Simulation summary

* rhombohedral Sr2PdAl3 (No. 166): r²SCAN resistivity times mean free path along worst axis 16.3 ×10⁻¹⁶ Ω m²
* hexagonal CeCuCd (No. 189): r²SCAN energy of formation -0.22 eV per atom
* La4N2S3 (Pnnm): r²SCAN + spin-orbit coupling valence spin splitting 0.00 meV, valence spin splitting coefficient α 0.00 eV Å, conduction spin splitting 0.00 meV, conduction spin splitting coefficient α 0.00 eV Å
* trigonal ordered ZrCu2Ga0.5Al0.5 (No. 164): r²SCAN reflectance (450 nm) 51 %, reflectance (550 nm) 52 %, reflectance (633 nm) 52 %, reflectance (650 nm) 51 %
* monoclinic C11H9ClO4 (No. 4): r²SCAN+rVV10 shifted to the HSE06 gap calculated onset above band gap 0.00 eV, onset of direct absorption at 10 per μm 2.94 eV, direct absorption at 589 nm 0.00 per μm, efficiency of an ideal solar cell 0.5 μm thick by direct absorption 5.3 %
* monoclinic ordered Rb1.5K0.5AuBi (No. 6): r²SCAN+rVV10 nearest neighbours (Au–Bi) 2.74 Å, nearest neighbours (K–Au) 3.49 Å, nearest neighbours (Rb–Au) 3.57 Å
* tetragonal Ca2ZrIr4Ga3 (No. 115): r²SCAN absorption of a small sphere in water (400 to 700 nm) 15 μm²/μm³, absorption of a small sphere in water (700 to 1350 nm) 5.8 μm²/μm³
* tetragonal FeGeMoO6 (No. 102): r²SCAN+U mean electron mass 5.20 electron masses
* triclinic Cu4Au3Zn2 (No. 2): r²SCAN elastic constant (C24) 0.4 GPa, elastic constant (C25) 15.9 GPa, elastic constant (C26) -2.4 GPa, elastic constant (C34) -6.2 GPa, elastic constant (C35) -3.6 GPa, elastic constant (C36) -5.1 GPa
* tetragonal Ba5BiSbO2 (No. 123): r²SCAN+rVV10 electrons per atom (filled shells, Ba 5p) 5.9, band centre from the valence band top (filled shells, Ba 5p) -13.21 eV, electrons per atom (filled shells, Bi 6s) 1.8, band centre from the valence band top (filled shells, Bi 6s) -9.43 eV, electrons per atom (filled shells, Bi 6p) 4.8, band centre from the valence band top (filled shells, Bi 6p) -0.92 eV
* Ta5B2As (I4/mcm): r²SCAN interband ε2 (3 eV) 16, interband ε2 (5 eV) 12
* tetragonal YbMn2Ge2 (No. 139): r²SCAN states at the Fermi level 0.48 per eV per atom
* rhombohedral ordered KI0.5Cl0.5 (No. 166): r²SCAN+rVV10 field gradient Vzz (K) 0.122 ×10²¹ V/m², field gradient's asymmetry (K) 0.00, quadrupole coupling size (K) 0.178 MHz, highest NQR line (K) 0.089 MHz, field gradient Vzz (I) 5.70 ×10²¹ V/m², field gradient's asymmetry (I) 0.00
* tetragonal AuGa5Te8 (No. 111): r²SCAN + spin-orbit coupling r2SCAN gap with the coupling 0.43 eV
* FeRuP2 (P21/m): r²SCAN nearest neighbours (Fe–P) 2.23 Å, nearest neighbours (Ru–P) 2.34 Å
* SrRhIr (Imma), 193Ir Mössbauer spectrum: r²SCAN isomer shift against Ir metal (Ir) 1.59 mm/s